DFT results

MnFePtNi9 (P4mm), shear strain of +3.6% between the [110] and [001] directions by PBEsol → total magnetic moment per atom 1.01 μ_B/atom
NaGdGa6 (P4/mmm), -1.5% biaxial strain in the (110) plane by PW91 → total magnetic moment per atom 0.88 μ_B/atom
Ti3VO8 (Cm), biaxially strained by +2% in the (001) plane by PBEsol → total magnetic moment per atom 0.08 μ_B/atom
FeCo2MnNi4 (P-4m2) by PBEsol → total magnetic moment per atom 1.34 μ_B/atom